When the (010) surface plane of AlAuCaSr (Amm2) (6.5 Å thick film) is calculated with GGA-PBEsol, the calculated band gap is 0.00 eV.
We ran HSE on the (110) surface plane of AlFe4Hf5 (P4/mmm) (8.8 Å thick film) and found that its calculated band gap is 0.00 eV.